DFT results

Pd-Au-In-Sn compound Pd₃Au₂InSn₂ (Pmm2, #25); rVV10 (remark: doubtful: it includes the strain energy of another functional's geometry); enthalpy of formation: -0.2 eV per atom